Calculations on SrAg3 [Pm-3m] with DFT-PBE (remark: doubtful: the cell and its end members may not have kept one structure) yield an energy of mixing from Sr and Ag in the Fm-3m structure of -36.97 meV/atom. Calculations on SrAg [P4/mmm] with DFT-PBE (remark: doubtful: the cell and its end members may not have kept one structure) yield an energy of mixing from Sr and Ag in the Fm-3m structure of -274.0 meV/atom.